crystal; space group; system; theory; remark; result
wurtzite OZn; -; complex of interstitial hydrogen and zinc-site silver, most stable geometry for each charge state; HSE06; not checked against measurements; "lowest principal value of the elastic dipole (positive if it expands the crystal) (charge +1, Fermi level at the valence band top) 7.0 eV; middle principal value of the elastic dipole (positive if it expands the crystal) (charge +1, Fermi level at the valence band top) 13.6 eV; highest principal value of the elastic dipole (positive if it expands the crystal) (charge +1, Fermi level at the valence band top) 15.9 eV"
rhombohedral AlLaO3; -; complex of lanthanum-site strontium and aluminum-site hafnium, most stable geometry for each charge state; HSE06; "rough, as the host's stress is far from linear; the supercell may bias an open shell's anisotropy; not checked against measurements"; "lowest principal value of the elastic dipole (positive if it expands the crystal) (charge +2, Fermi level at the valence band top) 16.2 eV; middle principal value of the elastic dipole (positive if it expands the crystal) (charge +2, Fermi level at the valence band top) 21.6 eV; highest principal value of the elastic dipole (positive if it expands the crystal) (charge +2, Fermi level at the valence band top) 28.6 eV"
theta-Al2O3; C2/m; Mg on Al's site next to a vacancy of O, in its lowest form at each charge; HSE06; not checked against measurements; "lowest principal value of the elastic dipole (positive if it expands the crystal) (charge -1, Fermi level at the valence band top) 1.2 eV; middle principal value of the elastic dipole (positive if it expands the crystal) (charge -1, Fermi level at the valence band top) 4.1 eV; highest principal value of the elastic dipole (positive if it expands the crystal) (charge -1, Fermi level at the valence band top) 4.4 eV"
zircon-type HfO4Si; -; complex of an oxygen-site vacancy and hafnium-site lanthanum, most stable geometry for each charge state; r2SCAN; "the supercell may bias an open shell's anisotropy; not checked against measurements"; "lowest principal value of the elastic dipole (positive if it expands the crystal) (charge -2, Fermi level at the valence band top) 14.4 eV; middle principal value of the elastic dipole (positive if it expands the crystal) (charge -2, Fermi level at the valence band top) 23.6 eV; highest principal value of the elastic dipole (positive if it expands the crystal) (charge -2, Fermi level at the valence band top) 28.3 eV"
monoclinic O2Zr; -; complex of zirconium-site silicon and zirconium-site germanium, most stable geometry for each charge state; DD-r2SCAN; not checked against measurements; "lowest principal value of the elastic dipole (positive if it expands the crystal) (charge 0) -20.1 eV; middle principal value of the elastic dipole (positive if it expands the crystal) (charge 0) -5.4 eV; highest principal value of the elastic dipole (positive if it expands the crystal) (charge 0) 3.1 eV"
HfO2; Pca21; La on Hf's site next to La on Hf's site, in its lowest form at each charge; HSE06; not checked against measurements; "lowest principal value of the elastic dipole (positive if it expands the crystal) (charge 0) 29.5 eV; middle principal value of the elastic dipole (positive if it expands the crystal) (charge 0) 36.7 eV; highest principal value of the elastic dipole (positive if it expands the crystal) (charge 0) 47.7 eV"
A-type La2O3; -; complex of an oxygen-site vacancy and lanthanum-site hafnium, most stable geometry for each charge state; HSE06; "the supercell may bias an open shell's anisotropy; not checked against measurements"; "lowest principal value of the elastic dipole (positive if it expands the crystal) (charge +2, Fermi level at the valence band top) -11.5 eV; middle principal value of the elastic dipole (positive if it expands the crystal) (charge +2, Fermi level at the valence band top) -11.4 eV; highest principal value of the elastic dipole (positive if it expands the crystal) (charge +2, Fermi level at the valence band top) -1.4 eV"
sinoite (N2OSi2); -; interstitial hafnium, in the lowest-lying minimum on its diffusion path; PBEsol; "the supercell may bias an open shell's anisotropy; not checked against measurements"; "lowest principal value of the elastic dipole (positive if it expands the crystal) (charge +2, Fermi level at the valence band top) -8.4 eV; middle principal value of the elastic dipole (positive if it expands the crystal) (charge +2, Fermi level at the valence band top) -0.4 eV; highest principal value of the elastic dipole (positive if it expands the crystal) (charge +2, Fermi level at the valence band top) 6.6 eV"
B1 MgO; -; complex of an oxygen-site vacancy and oxygen-site sulfur, in the lowest-lying minimum on its diffusion path; PBEsol; not checked against measurements; "lowest principal value of the elastic dipole (positive if it expands the crystal) (charge +2, Fermi level at the valence band top) 18.6 eV; middle principal value of the elastic dipole (positive if it expands the crystal) (charge +2, Fermi level at the valence band top) 22.8 eV; highest principal value of the elastic dipole (positive if it expands the crystal) (charge +2, Fermi level at the valence band top) 25.4 eV"
cubic O3Y2; -; yttrium-site vanadium, most stable geometry for each charge state; r2SCAN; "the supercell may bias an open shell's anisotropy; not checked against measurements"; "lowest principal value of the elastic dipole (positive if it expands the crystal) (charge -1, Fermi level at the valence band top) -6.0 eV; middle principal value of the elastic dipole (positive if it expands the crystal) (charge -1, Fermi level at the valence band top) -6.0 eV; highest principal value of the elastic dipole (positive if it expands the crystal) (charge -1, Fermi level at the valence band top) -3.0 eV"
zincblende InP; -; complex of a phosphorus-site vacancy and indium-site silicon, most stable geometry for each charge state; HSE06; -; "lowest principal value of the elastic dipole (positive if it expands the crystal) (charge +1, Fermi level at the valence band top) -17.1 eV; middle principal value of the elastic dipole (positive if it expands the crystal) (charge +1, Fermi level at the valence band top) -10.2 eV; highest principal value of the elastic dipole (positive if it expands the crystal) (charge +1, Fermi level at the valence band top) -0.9 eV"
HfO4Zr; Pc; complex of hafnium-site magnesium and hafnium-site lanthanum, chemically ordered alloy, most stable configuration at every charge state; HSE06; not checked against measurements; "lowest principal value of the elastic dipole (positive if it expands the crystal) (charge -1, Fermi level at the valence band top) 4.4 eV; middle principal value of the elastic dipole (positive if it expands the crystal) (charge -1, Fermi level at the valence band top) 22.2 eV; highest principal value of the elastic dipole (positive if it expands the crystal) (charge -1, Fermi level at the valence band top) 26.0 eV"